## Pt2CuAl3 (space group P-4m2), neutral Al-on-Pt antisite (next to 6 Al and 2 Cu), 24-atom cell
HSE06 results
N(E) within ~0.4 eV of E_F: 0.341 states/eV per atom